{"formula": "PtCo4", "sg": "P-3m1", "xc": "r²SCAN", "maximum local magnetic moment [μB]": 2.01, "magnetic polarization J [T]": 1.49, "abs(P(EF)) [%]": 56, "energy by which FM order is favored over the best competing order [meV per magnetic atom]": 23}
{"formula": "CrRb3O4", "sg": "I-42m", "xc": "GGA-PBE", "maximum local magnetic moment [μB]": 0.71, "magnetic polarization J [T]": 0.07, "abs(P(EF)) [%]": 100, "energy by which FM order is favored over the best competing order [meV per magnetic atom]": 1}
{"formula": "NiMnGe", "sg": "P4/nmm", "xc": "GGA-PBE", "maximum local magnetic moment [μB]": 2.90, "magnetic polarization J [T]": 0.88, "abs(P(EF)) [%]": 41, "energy by which FM order is favored over the best competing order [meV per magnetic atom]": 96}
{"formula": "Al5FeGd3", "sg": "P-3m1", "xc": "r²SCAN", "maximum local magnetic moment [μB]": 7.38, "magnetic polarization J [T]": 1.31, "abs(P(EF)) [%]": 24, "energy by which FM order is favored over the best competing order [meV per magnetic atom]": -44}
{"formula": "La5Cu2O10", "sg": "I4/mmm", "xc": "GGA-PBE", "maximum local magnetic moment [μB]": 0.20, "magnetic polarization J [T]": 0.04, "abs(P(EF)) [%]": 71, "energy by which FM order is favored over the best competing order [meV per magnetic atom]": 4}
{"formula": "Mn2LaGeSi", "sg": "I4mm", "xc": "r²SCAN", "maximum local magnetic moment [μB]": 3.60, "magnetic polarization J [T]": 0.00, "abs(P(EF)) [%]": 0.0, "energy by which FM order is favored over the best competing order [meV per magnetic atom]": -119}
{"formula": "MnCuAg2O4", "sg": "C2/m", "xc": "GGA-PBE", "maximum local magnetic moment [μB]": 2.39, "magnetic polarization J [T]": 0.00, "energy by which FM order is favored over the best competing order [meV per magnetic atom]": -2}
{"formula": "MnRbCl4", "sg": "R-3", "xc": "r²SCAN+U", "maximum local magnetic moment [μB]": 3.78, "magnetic polarization J [T]": 0.28}